| crystal | space group | method | remark | enthalpy of formation [eV/atom] |
|---|---|---|---|---|
| SrZn$_{3}$Ga | I4mm, #107 | WC | - | -0.3 |
| Y$_{2}$Co$_{4}$Si$_{3}$P | P4mm, #99 | r2SCAN meta-GGA | - | -0.9 |
| Hf$_{3}$TaCu$_{4}$ | P4/mmm, #123 | TM | doubtful: it includes the strain energy of another functional's geometry | 0.0 |
| Li$_{3}$PuO$_{4}$ | I4/mmm, #139 | r2SCAN meta-GGA | - | -2.7 |
| BaMgBiF | P4/nmm, #129 | revTPSS | doubtful: it includes the strain energy of another functional's geometry | -1.9 |
| Ba$_{2}$CaTcO$_{6}$ | I4/m, #87 | WC | doubtful: it includes the strain energy of another functional's geometry | -2.5 |
| Ba$_{9}$Ge$_{4}$O | I4/m, #87 | r2SCAN meta-GGA | - | -0.9 |
| LiBa$_{2}$RuO$_{6}$ | Fm$\bar{3}$m, #225 | r2SCAN meta-GGA | - | -2.1 |